{"formula": "LaIrRhSnP", "sg": "#129", "xc": "PET-OMat-S (machine-learned potential)", "bulk modulus B [GPa]": 139}
{"formula": "La2NiAl4Ge2", "sg": "I4/mmm", "case": "(100) surface, 8.5 Å film", "xc": "DFT (PBEsol)", "surface energy σ [J m⁻²]": 1.21}
{"formula": "WCr(0 0 1) surface", "sg": "#74", "case": "4.3 Å thin film", "xc": "r²SCAN+rVV10", "electronic density of states near the Fermi level (within about 0.2 eV) [states/eV per atom]": 1.129}
{"formula": "ordered Ga0.25Al0.75P0.5As0.5", "sg": "#38", "xc": "DFT (PBEsol)", "bulk modulus B [GPa]": 79}
{"formula": "CaMgGe", "sg": "#129", "case": "Sb_Ge center, sublattice concentration 1/8", "xc": "DFT-LDA", "remark": "doubtful: it includes the strain energy of another functional's geometry", "substitution energy [eV]": -0.15}
{"formula": "PdAgCu4Sn2", "sg": "#6", "case": "Pd_Ag[0] center, 32-atom host supercell", "xc": "HSE06 hybrid DFT", "electronic density of states near the Fermi level (within about 0.4 eV) [states/eV per atom]": 0.258}
{"formula": "V4AuC2S(11-20) surface", "sg": "#187", "case": "6.0 Å thin film", "xc": "SevenNet-0 (machine-learned potential)", "surface energy σ [J m⁻²]": 1.92}
{"formula": "Au3Cu", "sg": "#59", "case": "Ag_Au center (site 2 of 2), sublattice concentration 1/24", "xc": "r2SCAN meta-GGA", "electronic density of states near the Fermi level (within about 0.4 eV) [states/eV per atom]": 0.281}